Task: estimate the r²SCAN result for orthorhombic BeSiN2 (Pna2_1, #33) (temperature: 500).
Answer: lattice thermal conductivity along c at 500 K by the Boltzmann equation in r2SCAN 68.98 W/(m K)

Q: What does Eliashberg theory (on r2SCAN's linear response, with PBEsol's spin-orbit correction) give for lutetium sulfide (Lu3S4) (Cmmm, #65)?
A: The Sommerfeld coefficient γ in r2SCAN, with any correction for spin-orbit coupling is 4.29 mJ/(mol K²), the superconducting temperature by anisotropic Eliashberg theory in r2SCAN, with any correction for spin-orbit coupling is 0.1 K, the electron-phonon coupling λ is 0.26, the superconducting temperature by isotropic Eliashberg theory in r2SCAN, with any correction for spin-orbit coupling is 0.0 K, the product of λ and the phonons' mean square energy in r2SCAN, with any correction for spin-orbit coupling is 122 meV² and the logarithmic mean energy of the phonons that couple is 16.6 meV.

Task: estimate the r²SCAN result for copper magnesium oxide (CuMgO2) (Cmme, #67).
Answer: magnetic moment 0.00 μB per atom

Task: estimate the Ziman's formula (on r2SCAN's electron-phonon coupling, with PBEsol's spin-orbit correction) result for Lu5Pb3 (P63/mcm).
Answer: rise of the phonon-limited resistivity with temperature at 300 K in r2SCAN, with any correction for spin-orbit coupling 0.342 % per K

Task: estimate the strained cells' stresses (r2SCAN+rVV10) result for BeSnP2 (I-42d) (temperature: 600, bands: hse06, carriers: holes, doping: 19).
Answer: longitudinal modulus, as AMSET was given it 154 GPa

Q: What does Boltzmann equation in r2SCAN+rVV10, with Se's mass set to 32.1 give for SiSe2 (P-3m1, #164) (temperature: 300, mass of: Se, mass: 32.1)?
A: The share of the lattice thermal conductivity that is tunnelling between modes at 300 K by the Boltzmann equation in r2SCAN, with one element's mass changed is 0.93 %, the share of the heat-carrying phonons' scattering that is by four-phonon collisions at 300 K by the Boltzmann equation in r2SCAN, with one element's mass changed is 3.8 %, the free path beyond which half of the heat is carried at 300 K by the Boltzmann equation in r2SCAN, with one element's mass changed is 28.6 nm, the lattice thermal conductivity along a at 300 K by the Boltzmann equation in r2SCAN, with one element's mass changed is 24.45 W/(m K), the lattice thermal conductivity along b at 300 K by the Boltzmann equation in r2SCAN, with one element's mass changed is 24.45 W/(m K) and the lattice thermal conductivity along c at 300 K by the Boltzmann equation in r2SCAN, with one element's mass changed is 3.09 W/(m K).

Q: What does strained cells' stresses (r2SCAN+D4) give for bismuth gold selenide (BiAuSe) (Pca2_1, #29)?
A: The longitudinal modulus, as AMSET was given it is 50 GPa.

Q: What does r²SCAN give for niobium selenide (NbSe5) (C2/m, #12)?
A: The ratio of the second-greatest to the greatest of the three principal plasma energies is 0.37, the share of sunlight that a flat surface absorbs is 54 %, the transmittance of daylight through a film 10 nm thick is 37 %, the plasmonic quality −ε1/ε2 at 633 nm is 0.00, the reflectance at 633 nm is 43 % and the contrast of the reflectance between polarisations at 633 nm is 39 points.

Q: What does r2SCAN, quasi-harmonic to first order give for B20 CoSi?
A: The mean linear thermal expansion at 300 K by r2SCAN is 8.7 10⁻⁶/K, the mean linear thermal expansion from 300 to 1000 K by r2SCAN is 9.81 10⁻⁶/K, the mean Grüneisen parameter at 300 K by r2SCAN is 1.86 and the thermal pressure coefficient at 300 K by r2SCAN is 6.20 MPa/K.
When it is measured, the linear thermal expansion coefficient is 11.1 10⁻⁶/K (293 to 1073 K).

Task: estimate the the Boltzmann equation for a metal (r2SCAN, scaled by Ziman's formula, with PBEsol's spin-orbit correction) result for HfCuSn intermetallic (P6_3mc, #186).
Answer: phonon-limited resistivity at 77 K by Ziman's formula in r2SCAN, with any correction for spin-orbit coupling 6.66 μΩ cm

Q: What does ensemble Monte Carlo (on r2SCAN's valleys corrected by HSE06, with an input set by hand) give for barium yttrium copper selenide (BaYCuSe3) (Cmcm, #63) (bands: hse06, direction: fastest, kelvin: 300, field: 100, length: 50, deformation: 3) (remark: with an input chosen by hand)?
A: The mean velocity of electrons over their first 50 nm at 100 kV/cm is 0.51 10⁷ cm/s and the electron mobility along the field by Monte Carlo is 61 cm²/(V s).

Task: estimate the r²SCAN result for Sr2As2O7 (C2/m, #12).
Answer: computed band gap 4.32 eV